Computed values

## GeYSbSe4, sheet
HSE06@PBE results
ionisation energy: 6.07 eV